When Pd2Al3 (I4/mmm, tetragonal) is calculated with r2SCAN, the shear modulus G is 46.5 GPa, the tensile modulus is 126 GPa, the lateral contraction ratio ν is 0.36, the density ρ is 6.71 g/cm³, the bulk modulus of elasticity is 150 GPa and the universal elastic anisotropy index is 5.0. Experimentally, Pd2Al3 (P-3m1) has a density of 6.132 g/cm³ (X-ray).

We ran r2SCAN on LaCuOSe (P4/nmm) and found that its magnitude of the Cu quadrupole coupling constant is 0.883 MHz, its highest Cu NQR frequency is 0.442 MHz, its EFG tensor eigenvalue V_zz for O is 0.67 ×10²¹ V/m², its O quadrupolar asymmetry parameter η_Q is 0.00, its magnitude of the O quadrupole coupling constant is 0.412 MHz and its highest O NQR frequency is 0.124 MHz.

When Co2NiCuN (P4/mmm, tetragonal) is calculated with r2SCAN, the real part of the relative permittivity at 633 nm is -0.16 and the dielectric loss factor ε″ at 633 nm wavelength is 17.

When NbCr2Ni9 (P4/mmm, tetragonal) is calculated with r2SCAN, the R(450 nm) is 65 %, the R(550 nm) is 65 %, the R(633 nm) is 64 % and the R(650 nm) is 63 %.

We ran r2SCAN+rVV10 on Ga2SbOCl7 (P2_1/m, monoclinic) and found that its density of states effective mass for electrons is 5.3 m_e, its effective DOS N_c (T = 300 K) is 3e+20 cm⁻³, its CB1–CB2 separation is 0.00 eV, its effective mass of holes is 3.3 m_e, its density of states effective mass of holes is 4.6 m_e and its hole effective density of states (Nv) at room temperature is 2.5e+20 cm⁻³.

When BaAg7Al5 (Imm2, orthorhombic) is calculated with r2SCAN, the interband part of Im ε(ω) at a photon energy of 0.5 eV is 104, the interband part of Im ε(ω) at a photon energy of 0.75 eV is 65, the interband part of Im ε(ω) at a photon energy of 1 eV is 52, the interband part of Im ε(ω) at a photon energy of 1.25 eV is 39, the interband part of Im ε(ω) at a photon energy of 1.5 eV is 30 and the interband part of Im ε(ω) at a photon energy of 2 eV is 20.

When TiRhZnAl (F-43m, cubic) is calculated with r2SCAN, the R(450 nm) is 47 %, the R(550 nm) is 54 %, the R(633 nm) is 59 % and the R(650 nm) is 59 %.

When Ag5ZnGa (P4/mmm, tetragonal) is calculated with r2SCAN, the average Ag Bader charge is -0.11 e, the average Zn Bader charge is 0.28 e and the average Ga Bader charge is 0.25 e.

We ran r2SCAN on YScPdGa (Amm2, orthorhombic) and found that its Drude plasma frequency is 3.19 eV, its rms Fermi velocity ⟨v_F²⟩^(1/2) is 3.79 ×10⁵ m/s, its ρ·λ is 19.9 ×10⁻¹⁶ Ω m², its minimum plasma energy ħω_p is 1.92 eV, its ħω_p (max) is 4.44 eV and its figure of merit ρλ along the optimal transport axis is 11.6 ×10⁻¹⁶ Ω m².

When Ba2Ga3Al5 (Ibam, orthorhombic) is calculated with r2SCAN (remark: metallic, and in good metals electrons carry most of the heat), the Pugh's ductility index (B/G) is 1.38, the speed of sound (longitudinal) is 4.98 km/s, the transverse elastic wave velocity v_t is 3.02 km/s, the average sound velocity is 3.34 km/s, the θ_D is 350 K and the minimum lattice contribution to the thermal conductivity is 0.76 W/m·K.

We ran HSE06 on AgZnNi2F8 (C2/m, monoclinic) and found that its calculated band gap is 2.3 eV.

We ran r2SCAN+rVV10 on Rb3AsCl6 (P21/c) and found that its calculated lowest direct bandgap is 3.85 eV.